crystal; system; method; remark; minimum energy thermochemically required for the reaction at 0 K [eV]
the gas-phase dissociative ionization e⁻ + SiOCl → SiO + Cl⁺ + 2 e⁻; -; r²SCAN-D4//ωB97X-D3(BJ); not checked against measurements; 15.26
gas-phase ion-pair formation e⁻ + α-terpinene → C10H15⁺ (SMILES C[C](C)C1=CC=C(C)CC1) + H⁻ + e⁻; parent molecule: 1-isopropyl-4-methyl-1,3-cyclohexadiene; PBE0-D3(BJ)//ωB97X-D3(BJ); not checked against measurements; 8.55
the gas-phase dissociative ionization e⁻ + BH(NMe2) → B(NMe2) + H⁺ + 2 e⁻; -; PBE0-D3(BJ)//ωB97X-D3(BJ); not checked against measurements; 16.77
gas-phase dissociative electron attachment e⁻ + ReO2(OMe) → ReO2 + OCH3⁻; -; B2GP-PLYP-D3(BJ)//ωB97X-D3(BJ); not checked against measurements; 3.55
gas-phase ion-pair formation e⁻ + MoCp2H2 → MoCpH2⁺ (rearranged) + Cp⁻ + e⁻; -; PBE0-D3(BJ)//ωB97X-D3(BJ); not checked against measurements; 9.77
the gas-phase dissociative ionization e⁻ + CH2FCH2F → CH2FCHF⁺ + H + 2 e⁻; parent molecule: 1,2-difluoroethane; CCSD(T)//ωB97X-D3(BJ); -; 12.75
dissociative electron ionisation of an isolated GeHI molecule into GeH⁺, atomic iodine and 2 outgoing electrons; -; ωB97M-V//ωB97X-D3(BJ); not checked against measurements; 10.38
the gas-phase dissociative electron attachment e⁻ + SnMe3(NHtBu) → SnMe3 + NHtBu⁻; -; r²SCAN-D4//ωB97X-D3(BJ); not checked against measurements; 2.15
C⁻ + OH channel in DEA to C(OH) in the gas phase; -; ωB97M-V//ωB97X-D3(BJ); not checked against measurements; 4.26
gas-phase dissociative electron attachment e⁻ + Co(acac) → Co⁻ + acac; acac: acetylacetonato; PBE0-D3(BJ)//ωB97X-D3(BJ); not checked against measurements; 2.80
gas-phase dissociative electron attachment e⁻ + W(NtBu) → W⁻ + NtBu; -; CCSD(T)//ωB97X-D3(BJ); "not checked against measurements; some of this molecule's thresholds have a large triples correction"; 4.47
the gas-phase dissociative ionization e⁻ + AlMe3(NHMe2) → AlMe3⁺ + HNMe2 + 2 e⁻; -; PBE0-D3(BJ)//ωB97X-D3(BJ); not checked against measurements; 9.91
the gas-phase dissociative electron attachment e⁻ + RuF(NH2) → RuF + NH2⁻; -; B2GP-PLYP-D3(BJ)//ωB97X-D3(BJ); not checked against measurements; 2.72
the gas-phase dissociative ionization e⁻ + HfMeCl3 → HfMeCl2⁺ + Cl + 2 e⁻; -; ωB97M-V//ωB97X-D3(BJ); not checked against measurements; 12.68
gas-phase dissociative electron attachment e⁻ + AgCl(CNMe) → Ag(CNMe) + Cl⁻; CNMe: methyl isocyanide; B2GP-PLYP-D3(BJ)//ωB97X-D3(BJ); not checked against measurements; 1.03
electron-impact ion-pair formation from gas-phase TiClI giving TiI⁺ and Cl⁻; -; CCSD(T)//ωB97X-D3(BJ); not checked against measurements; 8.39